Calculated properties

Q: What does r2SCAN meta-GGA give for the (10-11) facet of rhombohedral Mo6Se7 [R3]?
A: The NH2 adsorption energy (r2SCAN) is -1.46 eV.